{"formula": "MgGe2Br6", "sg": "P-3m1, trigonal", "case": "antimony on the germanium site, on 1 of 8 sublattice sites", "xc": "rVV10", "substitution energy [eV]": 1.69}